* SnSi5C6 in P3m1, at 1.5 GPa: PET-OMat-S (machine-learned potential) atomic volume 11.3 Å3/atom
* titanium orthosilicate (TiSiO4) in Cmmm: PBEsol computed smallest direct gap 1.046 eV
* Zr2CTl in P63/mmc: revPBE atomic volume 19.0 Å3/atom
* Ba2BiNbO6 in P4/mmm: AM05 density of states N(E) averaged over approximately EF ± 0.2 eV 0.116 states/eV per atom
* Na3Li4VO6 in R3: r2SCAN largest local spin magnetic moment μ_spin 0.000 μ_B
* Lu2SbBi in R-3m: PBE (remark: doubtful: it includes the strain energy of another functional's geometry) enthalpy of formation -0.86 eV atom⁻¹
* BaS2 in C2/c, +3% biaxial strain in the (001) plane, other dimensions held: PBEsol static k value 10.8
* Cd2LaTaN4 in I-4m2: PBE density of states N(E) averaged over approximately EF ± 0.2 eV 0.060 states/eV per atom